DFT results

TiSnS₄ (space group Imma), 1:1 superlattice | PBEsol | E_form -0.83 eV atom⁻¹
LiYCu₂P₂ (space group P-3m1) | AM05 | computed bandgap energy 0.00 eV
Sr₂FeRuO₆ (space group Fm-3m) | HSE06 | largest single-site spin moment (m_max) 4.138 Bohr magnetons
Mg₂SiGeO₆ (space group C2/m), 1:1 superlattice | mBJ (remark: doubtful) | direction-averaged hole mass mh (harmonic mean) 1.429 m_e